Calculated properties

Crystal, Case, Theory, Remark, Net Ni growth per cycle (200 °C) [atoms/nm²], Net Si growth per cycle (200 °C) [atoms/nm²]
"two-step thermal ALD of NiSi on Ni/Si-terminated NiSi(111) (Ni(EtCp)2 pulse, then Si2H6 pulse)", "doses: 10 Pa for 2 s then 100 Pa for 10 s, with 5 s purges", a mean-field microkinetic model on r²SCAN+rVV10//rev-vdW-DF2 (worse than guessing on published processes), "this model missed its lab check; growth from the precursor alone may be false; the model has no sink for the precursor's carbon, so any that stays limits growth; self-limited growth, off the film's composition, with solid SiC favoured; not yet steady", 0.98, 2.0